Calculated properties

With r²SCAN, we obtain for Ge1 O6 Ta2 [#31] a volume of 12.6 Å³/atom.

Calculations on elpasolite Rb2KAlF6 [Fm-3m] with PBE yield a volume of 17.2 Å³/atom.